Compound; Space group; Theory; Result
tetragonal SrAu4Sn6; I-42m, tetragonal; DFT-r2SCAN; "average Bader charge of Sr 1.46 e; average Bader charge of Au -0.98 e; average Bader charge of Sn 0.41 e"
Hf2FeIr; Fm-3m; DFT-r2SCAN; "fractional change in magnetic moment per fractional change in volume 1.76; bulk modulus B 187 GPa"
monoclinic K3UPu2S6; C2/m, monoclinic; r²SCAN+rVV10; "plutonium 5f occupation number per atom 5.4; DOS-weighted average of E − E_VBM over occupied Pu 5f states -1.08 eV; sulfur 3p occupation number per atom 4.7; DOS-weighted average of E − E_VBM over occupied S 3p states -3.53 eV"
LaAg7Al5; Imm2; DFT-r2SCAN; "avg. Bader vol. (La) 21.7 Å^3; avg. Bader vol. (Ag) 21.0 Å^3; avg. Bader vol. (Al) 13.0 Å^3"
monoclinic Tl2VSe2F; P21/m, monoclinic; DFT-r2SCAN; "size of the spin moment per vanadium atom with spin-orbit interaction included 1.92 Bohr magnetons; total spin magnetic moment with spin-orbit coupling 2.00 μB per formula unit"
orthorhombic Tl2PdSe2; Pbam, orthorhombic; r²SCAN+rVV10; N(EF) 0.079 per eV per atom
trigonal CsKThF6; P-31c, trigonal; DFT-r2SCAN; "nearest-neighbour bond length d(Th–F) 2.24 Å; nearest-neighbour bond length d(K–F) 2.66 Å; nearest-neighbour bond length d(Cs–F) 3.04 Å"
tetragonal KCrF3; I4/mcm, tetragonal; r²SCAN+U shifted to the HSE06 gap; "long-wavelength limit of the optical refractive index n∞ 1.55; ε∞ 2.40; real refractive index (589 nm) 1.59; long-wavelength refractive-index anisotropy 0.102; refractive-index anisotropy at 589 nm 0.145; reciprocal dispersive power 15"